DFT results

With r²SCAN+rVV10, we obtain for a surface Ti atom (bonded to H and 8 Si; level with the adsorbate-free surface's top heavy atom) beside intact adsorbed SiH2Cl2 on clean (001) face of TiSi2 in the C54 structure (surface coverage 0.64 nm⁻²) (remark: the thin slab distorts; the surface is metastable, as it has a lower form; at best metastable, as a reacted form is lower) a d_Ti-H of 1.98 Å, a smallest bonded Ti–Si distance of 2.55 Å and a longest Ti-Si bond distance of 2.89 Å.
Calculations on a surface Ti atom (bonded to H and 5 N; 0.1 Å above the adsorbate-free surface's top heavy atom) beside reacted HCl (split into Cl (on Ti) and H (on Ti)) on bare TiN (100) substrate (surface coverage 0.86 nm⁻²) with r²SCAN+rVV10 (remark: other products may be lower) yield a d_Ti-H of 1.75 Å, a smallest bonded Ti–N distance of 2.12 Å and a longest Ti-N bond distance of 2.23 Å.